- CH3C(O)CH2O(ads) on Cu(111): rev-vdW-DF2 nearest surface Cu distance from adsorbate O 2.03 Å, largest C-C bond length inside the adsorbate 1.51 Å, r_max(C–O), adsorbate-internal bonds 1.39 Å